Mg5CdS2Se4 (P1, triclinic) | mBJ | calculated band-gap energy: 3.8 eV